* Sr4SSe3 (space group Cmmm), on the lattice of Ba4SSe3: DFT-PBEsol static dielectric constant κ 19.5
* CsNaCdS2 (space group I-4m2): DFT-r2SCAN static dielectric constant κ 10.6
* chalcopyrite-type ZnGeP2, +1% biaxial strain in the (110) plane: DFT-r2SCAN static dielectric constant κ 12.4; vs observed: unstrained ZnGeP2 (chalcopyrite, I-42d): static permittivity 11.48
* BaLa2SnO6 (space group R3): DFT-r2SCAN static dielectric constant κ 18.3